Computed values

formula, space group, system, theory, remark, result
sapphire (Al2O3), -, Al-site Gd, DD-RSH-CAM, -, "closest gadolinium–oxygen distance, charge state -2 2.13 Å; off-center distance of the Gd dopant, charge state -2 0.27 Å"
hexagonal La2O3, "P-3m1, No. 164", La-site Gd, r2SCAN, this charge state isn't settled, "closest gadolinium–oxygen distance, charge state -1 2.23 Å; off-center distance of the Gd dopant, charge state -1 0.08 Å"
anatase (TiO2), -, Ti-site Gd, DD-RSH-CAM, this charge state isn't settled, "closest gadolinium–oxygen distance, charge state 0 2.16 Å; off-center distance of the Gd dopant, charge state 0 0.06 Å; closest gadolinium–oxygen distance, charge state -1 2.16 Å; off-center distance of the Gd dopant, charge state -1 0.00 Å"
PbZrO3, Pbam, Gd on Zr's site, HSE06, this charge state isn't settled, "closest gadolinium–oxygen distance, charge state +1 2.21 Å; off-center distance of the Gd dopant, charge state +1 0.07 Å; closest gadolinium–oxygen distance, charge state -1 2.20 Å; off-center distance of the Gd dopant, charge state -1 0.04 Å"